DFT results

With r2SCAN+D3(BJ), we obtain for W2Re3S6Se4 in Cm (at 8 GPa) a volume of 17 Å3/atom.
Calculations on Ti3NbC2N2 in R3m with r²SCAN yield a volume of 10 Å3/atom.
With HSE06+D3, we obtain for COS in R3m (at 4.5 GPa) a volume of 16 Å3/atom.
Calculations on S3 Se4 Te1 Zn8 in P4/mmm, No. 123 with r²SCAN yield a volume of 19 Å3/atom.